Task: estimate the PBEsol+DMFT result for Zn substituting for vanadium (Zn_{V}) in orthorhombic VMgO₃ (Cmcm, orthorhombic) (dopant: Zn, 25%).
Answer: largest lasting moment of a d shell in the paramagnet 1.016 μB and largest instantaneous moment of a d shell 1.634 μB

Q: What does PBEsol+DMFT give for Mn substituting for Ir (Mn_{Ir}) in hexagonal Sn₂PtIrMg₄ (P-6m2, hexagonal) (1-in-4 replacement)?
A: The largest lasting moment of a d shell in the paramagnet is 2.869 μB and the largest instantaneous moment of a d shell is 3.103 μB.

Q: What does PBEsol+DMFT give for orthorhombic IrFe₃(100) surface (Pmmn, orthorhombic) (slab thickness = 6.0 Å)?
A: The largest lasting moment of a d shell in the paramagnet is 1.700 μB, the largest instantaneous moment of a d shell is 2.393 μB and the mass enhancement of the quasiparticles is 2.934.

Q: What does PBEsol+DMFT give for neutral antisite Si on the C sublattice (Si_{C}) (next to 4 Si) in tetragonal TiSi₄C₅ (I-4, tetragonal) (40-atom supercell)?
A: The largest lasting moment of a d shell in the paramagnet is 0.048 μB and the largest instantaneous moment of a d shell is 1.412 μB.

Task: estimate the PBEsol+DMFT result for a neutral Ni vacancy (V_{Ni}) in cubic AlNiRuMn (F-43m, cubic) (32-atom supercell).
Answer: largest lasting moment of a d shell in the paramagnet 3.403 μB and largest instantaneous moment of a d shell 3.607 μB

Task: estimate the PBEsol+DMFT result for L12 titanium trialuminide(111) surface (Pm-3m, cubic) (slab thickness = 4.6 Å).
Answer: largest lasting moment of a d shell in the paramagnet 0.408 μB and largest instantaneous moment of a d shell 1.691 μB

Q: What does PBEsol+DMFT give for TaNi2Ge3 (P4/mmm)?
A: The largest lasting moment of a d shell in the paramagnet is 0.036 μB, the largest instantaneous moment of a d shell is 0.962 μB and the mass enhancement of the quasiparticles is 1.089.

Q: What does PBEsol+DMFT give for a neutral F self-interstitial (Fᵢ) in monoclinic CrInScF₆ (C2, monoclinic) (27-atom supercell)?
A: The largest lasting moment of a d shell in the paramagnet is 3.933 μB and the largest instantaneous moment of a d shell is 3.961 μB.

Task: estimate the PBEsol+DMFT result for trigonal Ti₂HfCr₃N₆ (P3m1, trigonal).
Answer: largest lasting moment of a d shell in the paramagnet 2.679 μB and largest instantaneous moment of a d shell 2.953 μB

Task: estimate the PBEsol+DMFT result for tetragonal Co₂VMg(110) surface (P4/mmm, tetragonal) (slab thickness = 4.0 Å).
Answer: largest lasting moment of a d shell in the paramagnet 0.336 μB, largest instantaneous moment of a d shell 1.986 μB and mass enhancement of the quasiparticles 1.524

Q: What does PBEsol+DMFT give for Co substituting for Mg (Co_{Mg}) (site 1 of 2) in orthorhombic magnesium orthovanadate (Cmce, orthorhombic) (1-in-6 replacement)?
A: The largest lasting moment of a d shell in the paramagnet is 2.805 μB and the largest instantaneous moment of a d shell is 2.848 μB.

Task: estimate the PBEsol+DMFT result for a (100) film of Ir3Co (about 8 Å thick, with Ni for the outermost Co).
Answer: largest lasting moment of a d shell in the paramagnet 0.564 μB, largest instantaneous moment of a d shell 1.577 μB and mass enhancement of the quasiparticles 1.286

Q: What does PBEsol+DMFT give for tetragonal AlPt₂Ti (P4/mmm, tetragonal)?
A: The largest lasting moment of a d shell in the paramagnet is 0.252 μB, the largest instantaneous moment of a d shell is 1.641 μB and the mass enhancement of the quasiparticles is 1.172.

Q: What does PBEsol+DMFT give for ZrSc2Ir6Co3 (C2/m)?
A: The largest lasting moment of a d shell in the paramagnet is 0.776 μB, the largest instantaneous moment of a d shell is 1.631 μB and the mass enhancement of the quasiparticles is 1.593.

Task: estimate the PBEsol+DMFT result for Ti substituting for Mn in MnCo2Ge (Fm-3m) (1 in 8).
Answer: largest lasting moment of a d shell in the paramagnet 3.431 μB and largest instantaneous moment of a d shell 3.608 μB

Q: What does PBEsol+DMFT give for tetragonal WTiN (I4₁md, tetragonal)?
A: The largest lasting moment of a d shell in the paramagnet is 0.109 μB, the largest instantaneous moment of a d shell is 1.514 μB and the mass enhancement of the quasiparticles is 1.116.

Q: What does PBEsol+DMFT give for orthorhombic MoTiSi(001) surface (Pnma, orthorhombic) (slab thickness = 12.0 Å)?
A: The largest lasting moment of a d shell in the paramagnet is 0.166 μB, the largest instantaneous moment of a d shell is 1.774 μB and the mass enhancement of the quasiparticles is 1.141.

Task: estimate the PBEsol+DMFT result for a (010) film of Pt5In (about 8 Å thick ({110} on the underlying cubic axes), with Pd for the outermost Pt).
Answer: largest lasting moment of a d shell in the paramagnet 0.052 μB, largest instantaneous moment of a d shell 0.646 μB and mass enhancement of the quasiparticles 1.021

Q: What does PBEsol+DMFT give for Fe8Sn (I4/mmm)?
A: The largest lasting moment of a d shell in the paramagnet is 0.987 μB, the largest instantaneous moment of a d shell is 2.019 μB and the mass enhancement of the quasiparticles is 2.138.

Task: estimate the PBEsol+DMFT result for rhombohedral W₃NbS₈ (R-3m, rhombohedral).
Answer: largest lasting moment of a d shell in the paramagnet 0.054 μB, largest instantaneous moment of a d shell 1.676 μB and mass enhancement of the quasiparticles 1.012

Task: estimate the PBEsol+DMFT result for Ni substituting for Fe (Ni_{Fe}) in tetragonal FeTa₄P (P4/mcc, tetragonal) (1-in-4 replacement).
Answer: largest lasting moment of a d shell in the paramagnet 0.195 μB and largest instantaneous moment of a d shell 1.735 μB

Q: What does PBEsol+DMFT give for Sn substituting for Sb (Sn_{Sb}) in tetragonal Ni₉Mn₂Sb (P4/mmm, tetragonal) (1-in-4 replacement)?
A: The largest lasting moment of a d shell in the paramagnet is 3.402 μB and the largest instantaneous moment of a d shell is 3.593 μB.

Q: What does PBEsol+DMFT give for O substituting for F (O_{F}) (site 4 of 6) in triclinic CrInBF₆ (P1, triclinic) (dopant: O, 16.7%)?
A: The largest lasting moment of a d shell in the paramagnet is 3.250 μB and the largest instantaneous moment of a d shell is 3.380 μB.

Task: estimate the PBEsol+DMFT result for L10 NiFe (P4/mmm).
Answer: largest lasting moment of a d shell in the paramagnet 2.234 μB and largest instantaneous moment of a d shell 2.586 μB

Q: What does PBEsol+DMFT give for monoclinic RhSrBaO₃(100) surface (C2/m, monoclinic) (slab thickness = 6.5 Å)?
A: The largest lasting moment of a d shell in the paramagnet is 0.498 μB, the largest instantaneous moment of a d shell is 1.272 μB and the mass enhancement of the quasiparticles is 1.805.

Q: What does PBEsol+DMFT give for Cr substituting for Sb (site 3 of 3) in SbTe (P-3m1) (1 in 18)?
A: The largest lasting moment of a d shell in the paramagnet is 4.067 μB and the largest instantaneous moment of a d shell is 4.192 μB.

Q: What does PBEsol+DMFT give for Sb substituting for Si in Ba2CuSi2O7 (P-421m) (1 in 8)?
A: The largest lasting moment of a d shell in the paramagnet is 0.970 μB and the largest instantaneous moment of a d shell is 0.991 μB.

Task: estimate the PBEsol+DMFT result for a 2D slab of tetragonal Cu₂Ca₃O₄Br₂ (I4/mmm, tetragonal) (1-layer).
Answer: largest lasting moment of a d shell in the paramagnet 0.471 μB, largest instantaneous moment of a d shell 0.858 μB and mass enhancement of the quasiparticles 4.368

Task: estimate the PBEsol+DMFT result for Hf2VSnS8 (P2/m).
Answer: largest lasting moment of a d shell in the paramagnet 1.078 μB and largest instantaneous moment of a d shell 1.864 μB

Q: What does PBEsol+DMFT give for hexagonal Mn₆ZrGe₆ (P6/mmm, hexagonal)?
A: The largest lasting moment of a d shell in the paramagnet is 1.668 μB and the largest instantaneous moment of a d shell is 2.468 μB.

Q: What does PBEsol+DMFT give for tetragonal WV₂HfN₂ (P4mm, tetragonal)?
A: The largest lasting moment of a d shell in the paramagnet is 0.332 μB, the largest instantaneous moment of a d shell is 1.888 μB and the mass enhancement of the quasiparticles is 1.252.

Task: estimate the PBEsol+DMFT result for tetragonal Mn₂Ge(001) surface (I4/mmm, tetragonal) (slab thickness = 12.3 Å).
Answer: largest lasting moment of a d shell in the paramagnet 3.641 μB and largest instantaneous moment of a d shell 3.765 μB